r2SCAN+U gives the cubic spinel CdCr2O4 (210) surface (remark: may be polar) a surface energy per unit area of 1.88 J/m^2.
r2SCAN+rVV10 predicts that the trigonal S2Sc2Te (0001) surface (space group P-3m1, #164) has a surface energy per unit area of 0.13 J/m^2.
r2SCAN+rVV10 predicts that the tetragonal As4CdSi2Zn (102) surface (space group I-4, #82) has a surface energy per unit area of 0.85 J/m^2.
DFT-PBEsol gives the hexagonal InLa2 (0001) surface (space group P6_3/mmc, #194) a surface energy per unit area of 0.93 J/m^2.
DFT (r2SCAN) predicts that the monoclinic C4Hf4Zr (201) surface (space group C2/m, #12) has a surface energy per unit area of 2.38 J/m^2.
DFT (r2SCAN) gives the tetragonal BaSn2Zn2 (112) surface (space group P4/nmm, #129) a surface energy per unit area of 0.59 J/m^2.
DFT (r2SCAN) gives the beta-NTa2 (10-10) surface a surface energy per unit area of 3.00 J/m^2.
r2SCAN+U gives the (1-10) surface of NaCa3MgFeSi4O14 (space group P1) (remark: may be polar) a surface energy per unit area of 1.00 J/m^2.
DFT (r2SCAN) predicts that the tetragonal AlFeMn (103) surface (space group P4/nmm, #129) has a surface energy per unit area of 1.79 J/m^2.
DFT (r2SCAN) predicts that the monoclinic B2Er2Na2O10Te (100) surface (space group P2_1/c, #14) has a surface energy per unit area of 0.93 J/m^2.
DFT (r2SCAN) predicts that the low-temperature Al11Mn4 (011) surface has a surface energy per unit area of 1.47 J/m^2.
DFT (r2SCAN) gives the hexagonal B4BaRh6 (11-20) surface (space group P6/mmm, #191) a surface energy per unit area of 1.47 J/m^2.
r2SCAN+rVV10 predicts that the orthorhombic CaSiSr (101) surface (space group Pnma, #62) has a surface energy per unit area of 0.85 J/m^2.
DFT (r2SCAN) predicts that the monoclinic K3NaO8Ru2 (100) surface (space group C2/c, #15) has a surface energy per unit area of 0.37 J/m^2.
DFT (r2SCAN) gives the (102) surface of CaCdZn2O4 (space group I-42m) a surface energy per unit area of 0.90 J/m^2.
DFT (r2SCAN) gives the orthorhombic FeMn2Sn3 (041) surface (space group Cmmm, #65) a surface energy per unit area of 1.10 J/m^2.
r2SCAN+rVV10 predicts that the hexagonal Si2Ta (21-30) surface has a surface energy per unit area of 2.63 J/m^2.
DFT (r2SCAN) gives the monoclinic B3Ca4O10Sm (20-1) surface (space group Cm, #8) a surface energy per unit area of 0.78 J/m^2.
r2SCAN+rVV10 gives the (331) surface of half-Heusler LiZnAs (space group F-43m) a surface energy per unit area of 0.73 J/m^2.
DFT (r2SCAN) gives the (11-2) surface of Ni3ZnB2 (space group C2/m) (no spin) a surface energy per unit area of 1.97 J/m^2.
DFT (r2SCAN) predicts that the monoclinic BGa7N8 (023) surface (space group Cm, #8) has a surface energy per unit area of 1.70 J/m^2.
DFT (r2SCAN) predicts that the tetragonal C4MoTa4 (001) surface (space group I4/m, #87) has a surface energy per unit area of 2.05 J/m^2.
DFT (r2SCAN) predicts that the (31-2) surface of Na4SiO4 (space group P-1) has a surface energy per unit area of 0.66 J/m^2.
r2SCAN+rVV10 gives the (112) surface of Sn2Te3 (space group P4/nmm) a surface energy per unit area of 0.38 J/m^2.